First-principles data

Mg2InY3Zn3 (Amm2) was studied in r²SCAN, where its average distance between In and its 12 nearest neighbours equals 3.140 angstrom. Within r²SCAN, Ni2SnSb (P-6m2) is found to have an atomic volume of 17.0 A^3/atom. Within r2SCAN+D3(BJ), a nanosheet of ZrS2I2 (C2/m) (1 layer) is found to have a calculated direct gap E_g,dir of 1.798 eV. Within PBEsol, the (10-10) surface plane of RhNi2Te6 (P-31m) (11.6 Å film) is found to have a work function Φ of 4.89 eV. Within r²SCAN, FeCo2Ni (R3m) (remark: doubtful: it includes the strain energy of another functional's geometry) is found to have a formation enthalpy of 0.01 eV per atom. Within HSE06, the Zr_Hf defect (site 3 of 3) in ordered Hf0.75Ti0.25O2 (Pm) (1 in 12) is found to have a length of lattice vector a of 5.521 angstrom, a unit cell dimension b of 3.300 angstrom, a length of lattice vector c of 6.396 angstrom, an average distance from the dopant site to its 9 nearest neighbors of 2.240 angstrom and a per-atom volume change ΔV/V_0 of 0.130 %. The (110) surface of Ti5MoRu4 (P4/mmm) (8.6 Å film) was studied in PBEsol, where its surface energy γ equals 2.80 J m⁻². Within r²SCAN, the (11-20) surface plane of Mg4IrPtAl2 (P-6m2) (6.5 Å film) is found to have an average nearest-neighbour interatomic distance of 2.616 angstrom, a film thickness t from the outermost nuclear positions of 4.763 angstrom and a minimum nearest-neighbour distance of 2.381 angstrom. The Cs_K defect (next to 4 Bi, 1 K and 6 Na) in ordered K1.5Na1.5Bi (P3m1) (1 in 12) was studied in HSE06, where its length of lattice vector a equals 5.685 angstrom, its length of lattice vector c equals 10.98 angstrom, its average distance from the dopant site to its 11 nearest neighbors equals 3.822 angstrom and its per-atom volume change ΔV/V_0 equals 1.961 %. Within PBEsol, the Fe_Si defect (site 2 of 3) in HP2-silicon disulfide (1 in 12) is found to have a substitution energy E_sub of 2.25 eV. The (110) surface of Al2SSe2 (Imm2) (10.8 Å film) was studied in HSE06, where its ionization potential (IP) equals 7.04 eV. Within MACE-MPA-0 (machine-learned potential), the (110) surface plane of WSnS3Se (Imm2) (10.2 Å film) is found to have a surface energy γ of 0.25 J m⁻². The (100) surface plane of Ti5MoCu2 (I4/mmm) (4.4 Å film) was studied in r²SCAN, where its average nearest-neighbour interatomic distance equals 2.517 angstrom, its film thickness t from the outermost nuclear positions equals 2.345 angstrom and its minimum nearest-neighbour distance equals 2.470 angstrom. Within rev-vdW-DF2, the Ga_Zn defect in VIr2Zn (P4/mmm) (1 in 8) (remark: doubtful: it includes the strain energy of another functional's geometry) is found to have a substitution energy E_sub of -0.48 eV. Within HSE06, the Te_Se defect (next to 1 Nb and 2 Se) in a sheet of NbSe5 (1 in 30) (remark: doubtful) is found to have a work function Φ of 4.35 eV. Pd2Au2Bi (P4/mbm) was studied in PBEsol, where its atomic volume equals 18.3 A^3/atom.